Calculated properties

PET-MAD-S 1.6 (machine-learned potential) run on AlFeNaH6 (P312), (0001) in-plane biaxial strain of -1.5% finished: ΔE vs. the undeformed cell = 2.349 meV/atom, mean in-plane normal stress in the tension-positive convention = -2.875 GPa
SevenNet-l3i5 (machine-learned potential) run on AlInPAs (P3m1) finished: bulk elastic modulus = 62 GPa
GGA-PBEsol run on Au8Ge (I4/mmm) (remark: doubtful) finished: density of electronic states g(E) within roughly 0.2 eV on either side of the Fermi level = 0.325 states/eV per atom
LDA run on InAu2Mn (Pmmm) finished: density of electronic states g(E) within roughly 0.4 eV on either side of the Fermi level = 0.602 states/eV per atom, largest on-site spin moment = 3.647 μ_B, Ku = -0.056 MJ/m³, μ_orb of the most magnetic element = -0.018 μ_B
r2SCAN+rVV10 run on Ni2ZnBr6 (P-31m), at the lattice parameters of CdNi2Br6 finished: magnetization M = 0.44 μB per atom
PET-OMAD-S+D3(BJ) (machine-learned potential) run on C2H8IN (C2/m) finished: volume = 10.3 Å^3/atom
HSE run on ramsdellite-type TiO2, +3% [010] uniaxial strain finished: electron band mass = 2.55 m_e [experiment: unstrained TiO2 (anatase, I41/amd): electron mass = 1 m_e (single crystal)]
MACE-MPA-0+D3(BJ) (machine-learned potential) run on MnCdSe2 (Cm) finished: ΔEf = -0.51 eV atom⁻¹
r2SCAN+D3(BJ) run on RuO4 (C2/c), (001) in-plane biaxial strain of +2% (remark: doubtful) finished: c lattice constant = 8.220 Å, mean nearest-neighbour distance = 1.689 Å, shortest O–neighbor distance in the first coordination shell = 1.688 Å, longest center-to-vertex distance in the O coordination polyhedron = 1.689 Å, strain component in the direction normal to (001) = -0.960 %
r2SCAN+D3(BJ) run on PtHf2Se4Te2 (Cm) finished: electron band mass = 0.82 m_e
SevenNet-l3i5 (machine-learned potential) run on Ir2VTa (I4mm) finished: ΔEf = -0.55 eV atom⁻¹
LDA run on Pt5Co (P4/mmm) (remark: doubtful) finished: E_MCA (positive: easy axis, negative: easy plane) = 0.160 meV/atom, Ku = 1.789 MJ/m³